Calculations on P21/m TiS3(001) on P42/mnm MgF2(100) with r2SCAN+rVV10 yield an interfacial work of separation of 0.194 J m⁻², a smallest cross-interface atomic separation of 3.05 Å and an interface dipole barrier of 0.000884 eV. Calculations on P4/nmm PrOCl(001) on Pm-3m SrTiO3(100) with r2SCAN+rVV10 yield an interfacial work of separation of 0.592 J m⁻², a smallest cross-interface atomic separation of 2.68 Å and an interface dipole barrier of -0.944 eV.